Ba₃Sr₃Ca₈ (P1̄), neutral Sr-on-Ca antisite (Sr_{Ca}) (next to 4 Ba, 6 Ca and 2 Sr), 28-atom supercell, referenced to the pure elements by r²SCAN+SOC (remark: doubtful: it includes the strain energy of another functional's geometry) → formation energy 0.01 eV
Mg₃Y₃IrCuZn (P3), neutral Mg vacancy (V_{Mg}), 27-atom supercell, referenced to the pure elements by r²SCAN+SOC (remark: doubtful: it includes the strain energy of another functional's geometry) → formation energy 1.58 eV
Ca3Au4Zn7 (P-1), neutral Zn-on-Au antisite (5-fold site), 28-atom cell, from the pure elements by rev-vdW-DF2 (remark: doubtful: it includes the strain energy of another functional's geometry) → formation energy 0.91 eV
Mo₄SSe₂Te₅ (P3m1), neutral Mo vacancy (V_{Mo}) (site 1 of 4), 36-atom supercell, referenced to the pure elements by r²SCAN+rVV10 → formation energy 3.78 eV
ZrNbCN (Pmm2), neutral Zr vacancy (V_{Zr}) (next to 2 C and 4 N), 32-atom supercell, referenced to the pure elements by GGA-PBEsol → formation energy 4.52 eV
ordered Mg₃Ga₀.₅Al₀.₅ (P4/mmm), neutral Al vacancy (V_{Al}), 64-atom supercell, referenced to the pure elements by r²SCAN → formation energy 0.93 eV
La₅InTe₄ (I4/m), neutral Te vacancy (V_{Te}), 30-atom supercell, referenced to the pure elements by r²SCAN → formation energy 4.60 eV
Sn₅Ge₇ (P2), neutral Ge vacancy (V_{Ge}) (site 2 of 4), supercell of 24 atoms, under tin-rich conditions by PET-OMAD-S (machine-learned potential) → formation energy 1.43 eV
YSc₅AlN₇ (Cm), neutral Sc vacancy (V_{Sc}) (site 4 of 5), 42-atom supercell, referenced to the pure elements by DFT-LDA (remark: doubtful: it includes the strain energy of another functional's geometry) → formation energy 9.96 eV
Ta4IrC2 (P21/m), neutral Ta vacancy (3-fold site), 28-atom cell, from the pure elements by HSE (remark: doubtful: it includes the strain energy of another functional's geometry) → formation energy 4.19 eV
Pd₃NiSn₆ (P2₁/c), neutral Sn vacancy (V_{Sn}) (next to 1 Ni, 4 Pd and 4 Sn), 40-atom supercell, referenced to the pure elements by r²SCAN+rVV10 (remark: doubtful: it includes the strain energy of another functional's geometry) → formation energy 1.43 eV
In₂BPAs₂ (Imm2), neutral As-on-P antisite (As_{P}), 30-atom supercell, referenced to the pure elements by HSE (remark: doubtful: it includes the strain energy of another functional's geometry) → formation energy -0.04 eV